We ran r2SCAN+rVV10 on a NiCuTe(001) slab [P4/nmm] (17.3 Å film) and found that its specific surface energy is 0.67 J/m2.
We ran MVS on a neutral Co vacancy defect (Vac<sub>Co</sub>) in Co<sub>2</sub>PdAl<sub>3</sub> [P4/mmm] (24-atom cell) and found that its DOS near E<sub>F</sub> (about ±0.4 eV) is 0.467 states/eV per atom.
We ran DSH on Lu substituting for Sc in CsSc2F7 [Cmmm] (1 in 8) and found that its calculated maximum gap around the Fermi energy is 11.84 eV and its calculated energy separation between the highest filled and lowest empty states is 11.84 eV.
We ran DFT-PBEsol on a Pt<sub>3</sub>Pd<sub>2</sub>Ga(010) slab [C2/m] (12.5 Å film) and found that its specific surface energy is 1.96 J/m2.
We ran DFT-r2SCAN on CuAlSSe [Cc] and found that its E<sub>f</sub> is -0.87 eV/atom.
When a Te atom occupying a Se lattice site (Te<sub>Se</sub>) in LaPd<sub>4</sub>Se<sub>2</sub> [P4<sub>2</sub>/mnm] (1 in 8) is calculated with DFT-r2SCAN, the substitution energy E<sub>sub</sub> is 0.11 eV.
When Ta<sub>3</sub>Nb<sub>4</sub>C<sub>3</sub>N<sub>4</sub> [P3m1] is calculated with MS-B86bl, the DOS near E<sub>F</sub> (about ±0.4 eV) is 0.448 states/eV per atom.
We ran rMS-RPBEl on a BaSrCdPBi(110) slab [Cmc2<sub>1</sub>] (13.3 Å film) and found that its VBM depth below vacuum is 2.51 eV.